Relaxed structures from a DFT study of Sc on B's site at the coherent twin boundary on (111) in BAs (F-43m); a rotation twin

They can include metastable forms, forms that only their symmetry keeps from distorting, and reference structures, such as a clean host or a free molecule. Many lattices were held, and may come from another functional. Learned potentials proposed many of the starting structures, and made any amorphous part.

A periodic cell with the fault and a point defect at one site (144 As, 143 B and 1 Sc atoms), relaxed in r2SCAN:
288
Lattice="10.1538 -5.8623 0 0 11.7246 0 0 0 33.2042" pbc="T T T"
As 5.058 -2.9 2.011
As 8.458 -2.905 2.029
As 0 0.019 2.037
As 3.387 0.026 2.028
As 6.77 0.022 2.037
As 1.696 2.957 2.029
As 5.096 2.963 2.011
As 8.464 2.952 2.033
As 0 5.889 2.042
As 3.384 5.885 2.037
As 6.767 5.888 2.028
As 1.689 8.815 2.033
B 6.741 -3.868 2.68
B 1.696 -0.958 2.722
B 5.074 -0.952 2.723
B 8.462 -0.952 2.728
B 0 1.978 2.718
B 3.413 1.994 2.68
B 6.775 1.978 2.724
B 1.692 4.91 2.728
B 5.08 4.91 2.723
B 8.458 4.904 2.722
B 0 7.845 2.738
B 3.379 7.84 2.724
As 6.727 -3.86 4.729
As 3.427 2.002 4.729
As 1.696 -0.959 4.792
As 5.074 -0.951 4.799
As 8.462 -0.948 4.802
As 0 1.974 4.787
As 6.78 1.978 4.8
As 1.692 4.915 4.802
As 5.08 4.912 4.799
As 8.458 4.903 4.792
As 3.374 7.84 4.8
As 0 7.867 4.819
B 8.395 -4.842 5.374
B 1.759 1.02 5.374
B 3.386 -1.934 5.498
B 6.766 -1.925 5.483
B 5.091 1.003 5.485
B 8.473 1.007 5.502
B 0 3.925 5.476
B 3.388 3.937 5.483
B 6.769 3.929 5.498
B 1.681 6.869 5.502
B 5.063 6.865 5.486
B 0 9.823 5.544
As 2.027 1.044 7.376
As 8.127 6.906 7.377
As 0 3.91 7.545
As 3.384 -1.951 7.578
As 6.752 -1.906 7.565
As 5.151 0.994 7.571
As 8.489 1.011 7.579
As 6.77 3.911 7.578
As 3.401 3.956 7.565
As 1.664 6.873 7.579
As 5.003 6.856 7.571
As 0 9.956 7.641
B 8.405 -2.911 8.227
B 1.748 2.951 8.227
B 5.073 -2.921 8.266
B 3.512 -0.007 8.261
B 6.815 0.035 8.266
B 5.081 2.941 8.266
B 8.503 2.976 8.275
B 0 5.869 8.271
B 3.339 5.897 8.266
B 6.642 5.855 8.261
B 1.651 8.838 8.276
Sc 0 0.947 8.656
As 8.457 -2.963 10.365
As 3.393 -0.019 10.366
As 6.775 -0.025 10.366
As 1.697 2.899 10.365
As 5.087 2.907 10.365
As 8.46 2.896 10.381
As 0 5.847 10.367
As 3.379 5.837 10.366
As 6.761 5.844 10.366
As 1.695 8.758 10.381
As 5.067 8.769 10.365
As 0 11.539 10.768
B 6.755 -1.986 11.066
B 1.707 0.936 11.137
B 8.456 0.946 11.077
B 5.081 0.953 11.072
B 0 3.891 11.054
B 3.399 3.877 11.066
B 6.772 3.887 11.071
B 1.697 6.808 11.077
B 5.073 6.815 11.072
B 8.446 6.799 11.137
B 3.382 9.749 11.071
B 0 9.6 11.209
As 6.767 -1.981 13.144
As 5.082 0.956 13.145
As 0 3.883 13.136
As 3.387 3.881 13.144
As 6.768 3.887 13.143
As 5.072 6.819 13.146
As 3.386 9.749 13.143
As 8.462 0.947 13.152
As 1.718 0.966 13.189
As 1.692 6.809 13.152
As 8.436 6.828 13.189
As 0 9.679 13.237
B 5.077 -0.998 13.833
B 8.459 -1.005 13.831
B 0 1.934 13.841
B 6.772 1.931 13.835
B 1.694 4.857 13.832
B 5.077 4.864 13.833
B 3.382 7.794 13.835
B 3.403 1.938 13.863
B 8.458 4.853 13.853
B 0 7.748 13.896
B 6.751 7.8 13.863
B 1.696 10.716 13.853
As 5.078 -0.997 15.907
As 8.462 -1.002 15.908
As 0 1.936 15.913
As 3.396 1.939 15.925
As 6.771 1.935 15.909
As 1.692 4.86 15.908
As 5.076 4.865 15.907
As 8.458 4.863 15.919
As 0 7.771 15.945
As 3.383 7.797 15.909
As 6.759 7.801 15.924
As 1.696 10.725 15.919
B 8.459 -2.951 16.602
B 3.389 -0.019 16.604
B 6.77 -0.02 16.596
B 1.695 2.911 16.602
B 5.083 2.915 16.607
B 8.461 2.906 16.607
B 0 5.826 16.617
B 3.384 5.842 16.596
B 6.765 5.843 16.604
B 1.693 8.769 16.607
B 5.071 8.778 16.607
B 0 11.705 16.599
As 8.461 -2.947 18.672
As 3.387 -0.015 18.672
As 6.77 -0.016 18.668
As 1.693 2.916 18.672
As 5.081 2.918 18.674
As 8.46 2.915 18.675
As 0 5.837 18.68
As 3.384 5.847 18.668
As 6.767 5.847 18.672
As 1.694 8.777 18.675
As 5.073 8.78 18.674
As 0 11.71 18.67
B 6.768 -1.968 19.358
B 1.693 0.962 19.358
B 5.079 0.963 19.359
B 8.461 0.96 19.36
B 0 3.889 19.366
B 3.385 3.894 19.358
B 6.77 3.895 19.364
B 1.692 6.822 19.36
B 5.075 6.826 19.359
B 8.461 6.825 19.358
B 0 9.756 19.359
B 3.384 9.757 19.364
As 6.769 -1.963 21.428
As 1.692 0.968 21.428
As 5.078 0.968 21.428
As 8.461 0.967 21.429
As 0 3.896 21.432
As 3.385 3.899 21.428
As 6.77 3.9 21.431
As 1.693 6.829 21.429
As 5.076 6.83 21.428
As 8.462 6.83 21.428
As 0 9.762 21.428
As 3.384 9.762 21.431
B 5.077 -0.985 22.117
B 8.461 -0.986 22.117
B 0 1.944 22.118
B 3.385 1.946 22.115
B 6.769 1.946 22.117
B 1.692 4.876 22.117
B 5.077 4.877 22.117
B 8.462 4.877 22.117
B 0 7.808 22.116
B 3.384 7.808 22.117
B 6.769 7.808 22.115
B 1.692 10.74 22.117
As 5.077 -0.98 24.184
As 8.462 -0.98 24.184
As 0 1.951 24.185
As 3.385 1.951 24.183
As 6.77 1.951 24.184
As 1.693 4.882 24.184
As 5.077 4.883 24.184
As 8.462 4.883 24.184
As 0 7.814 24.183
As 3.385 7.814 24.184
As 6.769 7.814 24.183
As 1.692 10.745 24.184
B 8.461 -2.933 24.873
B 3.385 -0.002 24.873
B 6.769 -0.002 24.873
B 1.692 2.929 24.873
B 5.077 2.929 24.873
B 8.462 2.929 24.873
B 0 5.86 24.873
B 3.384 5.86 24.873
B 6.769 5.861 24.873
B 1.692 8.792 24.873
B 5.077 8.791 24.873
B 0 11.723 24.873
As 5.077 -2.927 26.963
As 8.461 -2.927 26.964
As 0 0.005 26.962
As 3.384 0.004 26.963
As 6.769 0.004 26.963
As 1.692 2.935 26.964
As 5.077 2.935 26.963
As 8.462 2.935 26.963
As 0 5.866 26.963
As 3.384 5.866 26.963
As 6.769 5.866 26.963
As 1.692 8.798 26.963
B 6.769 -3.903 27.657
B 1.691 -0.971 27.655
B 5.077 -0.972 27.656
B 8.462 -0.972 27.656
B 0 1.96 27.657
B 3.385 1.959 27.657
B 6.77 1.959 27.656
B 1.692 4.89 27.656
B 5.077 4.89 27.656
B 8.463 4.891 27.655
B 0 7.821 27.657
B 3.384 7.821 27.656
As 6.769 -3.898 29.723
As 1.69 -0.966 29.72
As 5.076 -0.967 29.721
As 8.461 -0.967 29.722
As 0 1.965 29.723
As 3.384 1.964 29.723
As 6.77 1.964 29.721
As 1.692 4.895 29.722
As 5.077 4.895 29.721
As 8.463 4.896 29.72
As 0 7.826 29.723
As 3.383 7.826 29.721
B 8.462 -4.874 30.411
B 3.381 -1.942 30.404
B 6.769 -1.942 30.409
B 1.692 0.989 30.411
B 5.078 0.988 30.409
B 8.462 0.988 30.411
B 0 3.921 30.41
B 3.385 3.92 30.409
B 6.773 3.921 30.404
B 1.692 6.85 30.411
B 5.076 6.85 30.409
B 0 9.782 30.41
As 8.462 -4.868 32.48
As 3.379 -1.935 32.47
As 6.767 -1.936 32.478
As 1.692 0.995 32.48
As 5.079 0.994 32.477
As 8.462 0.993 32.481
As 0 3.928 32.479
As 3.387 3.926 32.478
As 6.775 3.927 32.47
As 1.692 6.855 32.481
As 5.075 6.857 32.477
As 0 9.787 32.479
B 5.066 -2.908 33.154
B 8.462 -2.911 33.165
B 0 0.017 33.17
B 3.385 0.018 33.164
B 6.77 0.018 33.17
B 8.463 2.948 33.167
B 1.692 2.952 33.165
B 5.088 2.954 33.154
B 0 5.882 33.173
B 3.384 5.88 33.17
B 6.769 5.88 33.164
B 1.691 8.81 33.167

A periodic cell with the fault and a point defect at one site (144 As, 143 B and 1 Sc atoms), relaxed in r2SCAN:
288
Lattice="10.1538 -5.8623 0 0 11.7246 0 0 0 33.2042" pbc="T T T"
As 5.068 -2.925 2.04
As 5.088 2.937 2.04
As 0.001 5.851 2.04
As 8.46 -2.932 2.056
As 0.001 0 2.064
As 3.386 0.003 2.056
As 6.77 0 2.053
As 1.696 2.93 2.056
As 8.465 2.929 2.056
As 3.385 5.863 2.053
As 6.77 5.866 2.056
As 1.691 8.791 2.056
B 6.754 -3.898 2.726
B 5.076 -0.975 2.744
B 8.463 -0.98 2.744
B 3.403 1.964 2.726
B 6.773 1.956 2.744
B 1.694 4.883 2.744
B 5.08 4.887 2.744
B 0.001 7.797 2.726
B 3.384 7.818 2.744
B 1.688 -0.974 2.756
B 0.001 1.948 2.756
B 8.468 4.888 2.756
As 6.735 -3.888 4.787
As 1.714 -0.989 4.843
As 5.079 -0.972 4.817
As 8.459 -0.979 4.816
As 0.001 1.977 4.843
As 3.42 1.975 4.787
As 6.774 1.952 4.817
As 1.698 4.883 4.816
As 5.078 4.89 4.817
As 8.443 4.873 4.843
As 0.001 7.776 4.787
As 3.382 7.814 4.817
B 8.383 -4.839 5.513
B 3.402 -1.963 5.526
B 6.764 -1.944 5.513
B 1.773 1.023 5.513
B 5.09 0.979 5.514
B 8.458 0.966 5.513
B 0.001 3.926 5.526
B 3.393 3.918 5.514
B 6.755 3.9 5.526
B 1.699 6.828 5.513
B 5.066 6.841 5.514
B 0.002 9.678 5.513
Sc 0.001 0 7.152
As 8.121 -4.688 7.595
As 3.388 -1.955 7.595
As 6.728 -1.901 7.59
As 8.438 0.914 7.59
As 5.145 0.988 7.59
As 2.035 1.175 7.595
As 0.001 3.911 7.595
As 6.767 3.907 7.595
As 3.428 3.961 7.591
As 1.718 6.776 7.59
As 5.011 6.85 7.59
As 0.001 9.376 7.595
B 5.074 -2.928 8.284
B 8.403 -2.821 8.301
B 3.511 -0.003 8.302
B 6.77 0.001 8.286
B 8.397 2.825 8.302
B 5.082 2.934 8.283
B 1.753 3.042 8.302
B 0.001 5.858 8.283
B 3.386 5.863 8.286
B 6.645 5.859 8.302
B 1.759 8.687 8.302
As 0 0 10.197
As 5.079 -2.932 10.379
As 8.455 -2.925 10.383
As 3.393 0.004 10.383
As 6.769 0 10.378
As 1.7 2.937 10.383
As 5.075 2.93 10.379
As 8.46 2.922 10.383
As 0 5.865 10.378
As 3.385 5.862 10.378
As 6.761 5.866 10.383
As 1.694 8.785 10.383
B 8.491 -4.902 11.031
B 1.662 0.96 11.032
B 0 9.805 11.031
B 3.388 -1.956 11.067
B 6.767 -1.951 11.077
B 5.08 0.977 11.077
B 8.46 0.975 11.076
B 0 3.912 11.067
B 3.386 3.911 11.077
B 6.766 3.906 11.067
B 1.694 6.837 11.077
B 5.074 6.839 11.077
As 8.465 -4.887 13.108
As 3.383 -1.953 13.136
As 6.766 -1.954 13.142
As 1.688 0.976 13.109
As 5.078 0.98 13.142
As 8.462 0.976 13.142
As -0.001 3.907 13.136
As 3.387 3.909 13.142
As 6.77 3.909 13.136
As 1.691 6.838 13.142
As 5.075 6.842 13.142
As 0 9.776 13.109
B 6.774 -3.911 13.821
B 1.687 -0.974 13.814
B 5.075 -0.976 13.828
B 8.461 -0.978 13.828
B -0.001 1.949 13.814
B 3.378 1.951 13.821
B 6.77 1.955 13.828
B 1.691 4.884 13.828
B 5.078 4.886 13.828
B 8.465 4.888 13.814
B -0.001 7.824 13.821
B 3.383 7.818 13.828
As 6.77 -3.909 15.893
As 10.153 -3.91 15.888
As 1.689 -0.975 15.888
As 5.075 -0.977 15.899
As 8.461 -0.978 15.898
As 3.382 1.954 15.894
As 6.769 1.955 15.899
As 10.153 1.957 15.893
As 1.691 4.885 15.899
As 5.077 4.886 15.899
As 8.462 4.887 15.888
As 3.383 7.818 15.898
B 10.152 -5.862 16.583
B 5.077 -2.932 16.586
B 8.461 -2.933 16.585
B 3.381 0 16.585
B 6.768 0 16.587
B 10.152 0.002 16.586
B 1.689 2.93 16.585
B 5.074 2.931 16.587
B 8.461 2.934 16.585
B 3.383 5.863 16.588
B 6.77 5.862 16.585
B 1.69 8.796 16.585
As 10.152 -5.862 18.656
As 5.076 -2.931 18.658
As 8.461 -2.931 18.657
As 3.382 0 18.658
As 6.768 0 18.659
As 10.152 0.001 18.658
As 1.69 2.931 18.657
As 5.075 2.931 18.659
As 8.46 2.933 18.657
As 3.383 5.863 18.659
As 6.769 5.862 18.657
As 1.691 8.795 18.657
B 8.46 -4.885 19.349
B 3.383 -1.954 19.349
B 6.768 -1.954 19.348
B 10.152 -1.954 19.348
B 1.69 0.977 19.349
B 5.075 0.977 19.349
B 8.46 0.978 19.349
B 3.382 3.908 19.349
B 6.768 3.909 19.349
B 10.152 3.909 19.349
B 1.691 6.841 19.348
B 5.076 6.839 19.349
As 8.46 -4.885 21.42
As 3.383 -1.954 21.42
As 6.768 -1.954 21.42
As 10.152 -1.954 21.42
As 1.691 0.977 21.421
As 5.075 0.977 21.421
As 8.46 0.978 21.421
As 3.383 3.908 21.421
As 6.768 3.909 21.421
As 10.152 3.909 21.421
As 1.691 6.84 21.42
As 5.076 6.84 21.421
B 6.768 -3.908 22.111
B 10.152 -3.908 22.111
B 1.691 -0.977 22.111
B 5.075 -0.977 22.111
B 8.46 -0.977 22.111
B 3.383 1.954 22.111
B 6.768 1.954 22.111
B 10.152 1.955 22.111
B 1.691 4.886 22.111
B 5.075 4.885 22.111
B 8.46 4.886 22.111
B 3.383 7.817 22.111
As 6.768 -3.908 24.182
As 1.691 -0.977 24.182
As 5.076 -0.976 24.182
As 8.461 -0.977 24.182
As -0.001 1.954 24.182
As 3.384 1.954 24.182
As 6.768 1.954 24.182
As 1.692 4.885 24.182
As 5.076 4.885 24.182
As 8.46 4.885 24.182
As -0.001 7.816 24.182
As 3.384 7.817 24.182
B 10.153 -5.862 24.873
B 5.076 -2.931 24.874
B 8.461 -2.931 24.874
B 3.383 0 24.874
B 6.768 0 24.874
B 1.691 2.931 24.874
B 5.076 2.931 24.874
B 8.461 2.931 24.873
B -0.001 5.862 24.874
B 3.384 5.863 24.874
B 6.768 5.863 24.874
B 1.691 8.793 24.874
As 10.153 -5.862 26.966
As 5.076 -2.931 26.968
As 8.461 -2.931 26.967
As 3.383 0 26.968
As 6.768 0 26.967
As 1.691 2.931 26.967
As 5.076 2.931 26.968
As 8.461 2.931 26.967
As 0 5.862 26.967
As 3.384 5.863 26.967
As 6.768 5.863 26.967
As 1.691 8.793 26.967
B 6.769 -3.908 27.664
B 1.691 -0.977 27.662
B 5.076 -0.977 27.664
B 8.461 -0.977 27.663
B 0 1.953 27.662
B 3.384 1.954 27.664
B 6.769 1.954 27.663
B 1.692 4.885 27.663
B 5.076 4.886 27.663
B 8.461 4.885 27.662
B -0.001 7.816 27.663
B 3.384 7.817 27.663
As 6.769 -3.908 29.732
As 1.691 -0.977 29.73
As 5.076 -0.977 29.732
As 8.461 -0.977 29.732
As 0 1.953 29.73
As 3.383 1.954 29.733
As 6.769 1.954 29.732
As 1.692 4.885 29.732
As 5.077 4.885 29.732
As 8.462 4.886 29.73
As -0.001 7.817 29.732
As 3.384 7.817 29.732
B 8.462 -4.886 30.422
B 3.383 -1.953 30.419
B 6.77 -1.954 30.423
B 1.691 0.976 30.423
B 5.076 0.977 30.423
B 8.461 0.978 30.423
B 0 3.906 30.419
B 3.384 3.908 30.423
B 6.771 3.909 30.419
B 1.692 6.84 30.423
B 5.077 6.839 30.423
B 0 9.771 30.422
As 8.463 -4.886 32.495
As 3.382 -1.953 32.489
As 6.77 -1.954 32.495
As 1.692 0.976 32.496
As 5.077 0.977 32.495
As 8.462 0.977 32.495
As 0.001 3.905 32.489
As 3.385 3.908 32.495
As 6.772 3.91 32.489
As 1.693 6.839 32.495
As 5.078 6.839 32.495
As 0 9.771 32.495
B 5.073 -2.928 33.178
B 8.465 -2.933 33.186
B 0 0 33.19
B 3.383 -0.001 33.186
B 6.77 0 33.186
B 1.691 2.929 33.186
B 5.083 2.934 33.178
B 8.462 2.934 33.186
B 0.001 5.856 33.177
B 3.385 5.862 33.186
B 6.772 5.861 33.186
B 1.693 8.796 33.186

A periodic cell with the fault and a point defect at one site (144 As, 143 B and 1 Sc atoms), relaxed in r2SCAN:
288
Lattice="10.1538 -5.8623 0 0 11.7246 0 0 0 33.2042" pbc="T T T"
As 8.438 -2.941 2.027
As 3.365 -0.007 2.032
As 6.75 -0.009 2.036
As 10.136 -0.031 2.01
As 1.676 2.919 2.032
As 5.053 2.918 2.042
As 8.441 2.916 2.028
As 3.366 5.852 2.036
As 6.745 5.853 2.028
As 10.138 5.854 2.036
As 1.671 8.779 2.028
As 5.041 8.795 2.01
B 10.136 -3.913 2.721
B 5.054 -0.982 2.723
B 8.442 -0.991 2.721
B 3.36 1.941 2.738
B 6.748 1.944 2.727
B 10.133 1.911 2.679
B 1.676 4.87 2.723
B 5.057 4.874 2.727
B 8.441 4.875 2.717
B 3.363 7.808 2.721
B 6.721 7.822 2.679
B 1.678 10.736 2.721
As 10.134 1.895 4.728
As 6.708 7.83 4.728
As 10.138 -3.913 4.791
As 5.053 -0.978 4.798
As 8.442 -0.992 4.797
As 3.342 1.93 4.818
As 6.745 1.941 4.8
As 1.679 4.866 4.798
As 5.053 4.871 4.8
As 8.445 4.876 4.786
As 3.361 7.807 4.797
As 1.68 10.737 4.791
B 10.151 3.83 5.373
B 8.393 6.877 5.373
B 6.742 -1.954 5.484
B 10.138 -1.962 5.497
B 1.648 0.952 5.544
B 5.047 0.973 5.5
B 8.44 0.961 5.481
B 3.366 3.885 5.5
B 6.756 3.901 5.475
B 1.678 6.816 5.484
B 5.052 6.829 5.481
B 3.369 9.761 5.497
As 8.239 -4.628 7.375
As 0.111 9.45 7.375
As 6.769 3.909 7.544
As 3.384 -1.954 7.577
As 6.719 -1.897 7.57
As 1.532 0.885 7.641
As 8.43 0.939 7.564
As 5.035 0.985 7.577
As 0 3.908 7.577
As 3.371 3.868 7.577
As 1.717 6.768 7.57
As 5.028 6.831 7.564
B 8.474 2.873 8.225
B 6.726 5.903 8.225
B 8.406 -2.816 8.259
B 3.327 0.015 8.273
B 6.718 0.023 8.264
B 10.149 -0.006 8.265
B 1.677 2.874 8.273
B 5.073 2.929 8.269
B 3.379 5.807 8.264
B 1.764 8.688 8.259
B 5.069 8.793 8.265
Sc 9.332 5.389 8.658
As 5.096 -2.909 10.363
As 8.477 -2.913 10.365
As 3.42 0.018 10.378
As 6.792 0.019 10.364
As 5.093 2.94 10.365
As 8.494 2.945 10.363
As 1.725 2.953 10.378
As 0.029 5.868 10.363
As 3.412 5.872 10.364
As 6.797 5.884 10.363
As 1.715 8.798 10.364
As 0.164 0.095 10.767
B 8.492 -4.851 11.135
B 3.405 -1.939 11.069
B 6.791 -1.937 11.07
B 5.11 0.99 11.075
B 8.499 0.982 11.065
B 0.023 3.918 11.069
B 3.412 3.93 11.075
B 6.787 3.918 11.052
B 1.718 6.85 11.07
B 5.1 6.87 11.065
B 0.045 9.78 11.135
B 1.843 1.064 11.207
As 3.407 -1.942 13.141
As 6.788 -1.938 13.144
As 5.106 0.995 13.15
As 8.49 0.99 13.142
As 0.022 3.922 13.141
As 6.795 3.923 13.134
As 1.716 6.848 13.144
As 5.102 6.857 13.142
As 8.462 -4.855 13.187
As 1.775 1.025 13.235
As 3.415 3.924 13.15
As 0.026 9.756 13.187
B 5.099 -0.961 13.834
B 8.483 -0.965 13.831
B 6.798 1.968 13.83
B 1.717 4.896 13.834
B 5.104 4.903 13.83
B 8.482 4.897 13.839
B 3.406 7.829 13.831
B 6.777 -3.882 13.861
B 1.725 -0.963 13.851
B 0.029 1.975 13.851
B 3.447 1.99 13.895
B 0.027 7.81 13.861
As 6.781 -3.889 15.923
As 1.718 -0.967 15.918
As 5.097 -0.964 15.907
As 8.483 -0.965 15.906
As 0.021 1.971 15.918
As 3.428 1.979 15.944
As 6.795 1.969 15.906
As 1.714 4.896 15.907
As 5.103 4.899 15.906
As 8.481 4.896 15.911
As 0.023 7.817 15.923
As 3.406 7.828 15.906
B 5.091 -2.915 16.606
B 8.479 -2.917 16.602
B 0.021 0.012 16.597
B 3.41 0.014 16.606
B 6.79 0.013 16.594
B 1.717 2.946 16.606
B 8.485 2.941 16.6
B 5.113 2.951 16.616
B 0.021 5.867 16.606
B 3.406 5.874 16.594
B 6.789 5.877 16.6
B 1.714 8.801 16.602
As 5.09 -2.92 18.673
As 8.478 -2.92 18.671
As 0.017 0.009 18.668
As 3.403 0.009 18.673
As 6.787 0.01 18.666
As 1.71 2.942 18.673
As 5.103 2.946 18.679
As 8.479 2.94 18.67
As 0.017 5.867 18.673
As 3.402 5.871 18.666
As 6.786 5.872 18.67
As 1.711 8.801 18.671
B 8.477 -4.876 19.357
B 3.4 -1.945 19.363
B 6.784 -1.944 19.358
B 1.708 0.986 19.357
B 5.095 0.987 19.359
B 8.478 0.985 19.357
B 0.016 3.916 19.363
B 3.403 3.918 19.359
B 6.79 3.92 19.365
B 1.709 6.846 19.358
B 5.092 6.849 19.357
B 0.017 9.779 19.357
As 8.473 -4.879 21.427
As 3.395 -1.948 21.43
As 6.78 -1.947 21.427
As 1.703 0.983 21.427
As 5.089 0.983 21.427
As 8.473 0.984 21.427
As 0.011 3.914 21.43
As 3.396 3.915 21.427
As 6.783 3.916 21.431
As 1.704 6.845 21.427
As 5.088 6.845 21.426
As 0.012 9.777 21.426
B 6.779 -3.902 22.114
B 1.702 -0.971 22.116
B 5.087 -0.971 22.116
B 8.471 -0.971 22.116
B 0.01 1.96 22.116
B 3.395 1.96 22.114
B 6.78 1.96 22.116
B 1.703 4.891 22.116
B 5.088 4.891 22.116
B 8.473 4.892 22.116
B 0.01 7.822 22.114
B 3.395 7.821 22.116
As 6.775 -3.905 24.182
As 1.697 -0.974 24.183
As 5.082 -0.974 24.183
As 8.466 -0.973 24.183
As 0.005 1.957 24.183
As 3.389 1.957 24.182
As 6.774 1.957 24.183
As 1.697 4.889 24.183
As 5.082 4.888 24.183
As 8.468 4.889 24.183
As 0.005 7.82 24.182
As 3.39 7.819 24.183
B 5.082 -2.929 24.872
B 8.466 -2.928 24.872
B 0.004 0.003 24.873
B 3.389 0.002 24.872
B 6.773 0.003 24.872
B 1.696 2.934 24.872
B 5.081 2.933 24.872
B 8.466 2.934 24.872
B 0.004 5.866 24.872
B 3.389 5.865 24.872
B 6.773 5.865 24.872
B 1.697 8.796 24.872
As 8.46 -2.931 26.962
As 3.382 -0.001 26.962
As 6.767 0 26.962
As 10.152 0 26.962
As 1.69 2.931 26.962
As 5.075 2.93 26.962
As 8.459 2.931 26.962
As 3.383 5.862 26.962
As 6.767 5.862 26.962
As 10.151 5.861 26.961
As 1.69 8.793 26.962
As 5.075 8.793 26.962
B 10.151 -3.91 27.654
B 5.074 -0.978 27.655
B 8.459 -0.978 27.655
B 3.382 1.953 27.656
B 6.766 1.953 27.655
B 10.151 1.954 27.656
B 1.69 4.885 27.655
B 5.074 4.884 27.655
B 8.459 4.884 27.657
B 3.382 7.815 27.655
B 6.767 7.815 27.656
B 1.688 10.747 27.654
As 10.146 -3.914 29.719
As 5.068 -0.98 29.72
As 8.454 -0.981 29.72
As 3.376 1.951 29.722
As 6.761 1.95 29.721
As 10.146 1.95 29.722
As 1.685 4.881 29.72
As 5.069 4.882 29.721
As 8.452 4.881 29.723
As 3.377 7.813 29.72
As 6.761 7.814 29.722
As 1.683 10.745 29.719
B 6.76 -1.957 30.408
B 10.145 -1.962 30.403
B 1.683 0.973 30.409
B 5.068 0.974 30.41
B 8.453 0.973 30.408
B 3.377 3.904 30.41
B 6.759 3.903 30.409
B 10.144 3.904 30.41
B 1.685 6.835 30.408
B 5.068 6.835 30.408
B 8.453 6.835 30.41
B 3.373 9.769 30.403
As 6.753 -1.959 32.476
As 10.14 -1.968 32.468
As 1.679 0.97 32.478
As 5.063 0.971 32.479
As 8.448 0.968 32.477
As 3.371 3.901 32.48
As 6.752 3.9 32.478
As 10.139 3.901 32.48
As 1.679 6.83 32.477
As 5.061 6.834 32.477
As 8.447 6.831 32.48
As 3.365 9.768 32.469
B 8.447 -2.938 33.163
B 3.37 -0.006 33.166
B 6.754 -0.007 33.168
B 10.14 -0.019 33.152
B 1.679 2.923 33.166
B 5.061 2.923 33.172
B 8.444 2.923 33.164
B 3.37 5.855 33.168
B 6.752 5.853 33.164
B 10.14 5.856 33.169
B 1.678 8.786 33.163
B 5.052 8.793 33.152
